First-principles data

amorphous SiO2 with 4.1 OH per nm², reaction O-H* + Hf(MeCp)2Me2 → O-Hf(MeCp)2Me* + CH4 (Hf(MeCp)2Me2 = dimethylbis(methylcyclopentadienyl)hafnium) at a full inhibitor layer of bis(dimethylamino)dimethylsilane (bound by SiMe2(NMe2)2 + H* → SiC4H12N* + C2H7N; 2.1 per nm²), 1.45 nm² cell | optB88-vdW//r2SCAN+rVV10 (remark: not checked against measurements; one patch of a glass that a learned potential made; the slab has a lower form) | ΔETS (vs. separated reactants): 0.48 eV | reaction barrier from the adsorbed state: 1.69 eV | change in transition-state energy on inhibition, inhibited minus uninhibited, most favourable site on each surface: 1.26 eV | ΔEr for forming the adsorbed products from the non-interacting reactants: -1.19 eV | ΔE, separated reactants → separated products: -1.24 eV
amorphous Si3N4 with 4.3 NH2 and 4.3 NH per nm², reaction Mo(CO)6 → MoC6O6(NH2)* (in which the surface's Si-N bond parts, with what it took from the surface in brackets) at a full inhibitor layer of butylamine (bound by BuNH2 → C4H11N*; 1.7 per nm²), 1.16 nm² cell | ωB97M-V//r2SCAN+rVV10 (remark: not checked against measurements; its edge-sharing tetrahedra may be unusually reactive; one patch of a glass that a learned potential made; the slab has a lower form) | ΔETS (vs. separated reactants): 0.64 eV | reaction barrier from the adsorbed state: 1.30 eV | change in transition-state energy on inhibition, inhibited minus uninhibited, most favourable site on each surface: -0.52 eV | ΔEr for forming the adsorbed products from the non-interacting reactants: -0.55 eV
amorphous Al₂O₃ with 7.2 OH/nm², reaction O-[C4H12NSi]* + MoOF4 → O-MoOF3* + [C4H12NSi]F at a full inhibitor layer of bis(dimethylamino)dimethylsilane (bound by SiMe2(NMe2)2 + H* → SiC4H12N* + C2H7N; 1.8 per nm²), 1.11 nm² supercell | rev-vdW-DF2//r2SCAN+rVV10 (remark: not checked against measurements; from a constrained structure, not a true saddle; one patch of a glass that a learned potential made; other bonds change too; the slab has a lower form) | ΔETS (vs. separated reactants): 0.43 eV | reaction barrier from the adsorbed state: 1.49 eV
bare Ru(0001) surface, reaction [C2H5S]* + HfCp(NMe2)3 → NMe2* + [C2H5S]Hf(C5H5)(NMe2)2 (HfCp(NMe2)3 = (cyclopentadienyl)tris(dimethylamido)hafnium) at a full inhibitor layer of ethanethiol (bound by EtSH → C2H5S* + ½ H2; 6.3 per nm²), less one molecule per cell,, 1.57 nm² supercell | r2SCAN+rVV10 (remark: not checked against measurements; from a constrained structure, not a true saddle) | ΔETS (vs. separated reactants): 3.59 eV | reaction barrier from the adsorbed state: 4.37 eV
bare W(110) surface, reaction Si(OH)(OtBu)3 → C12H27O4Si* + H* (by C-H scission; Si(OH)(OtBu)3 = tris(tert-butoxy)(hydroxy)silane), 1.13 nm² supercell | optB88-vdW//r2SCAN+rVV10 (remark: r2SCAN+rVV10 missed its lab check on barriers; crowded by its periodic images) | ΔETS (vs. separated reactants): -1.09 eV
amorphous HfO₂ with 6.7 OH/nm², reaction [C5H7O2]* + HfCl4 → Cl* + [C5H7O2]HfCl3* at a full inhibitor layer of acetylacetone (enol) (bound by Hacac + OH* → C5H7O2* + H2O; 3.3 per nm²), 1.19 nm² supercell | rev-vdW-DF2//r2SCAN+rVV10 (remark: not checked against measurements; one patch of a glass that a learned potential made; the top may be a constrained point on the way into the layer) | ΔETS (vs. separated reactants): -0.31 eV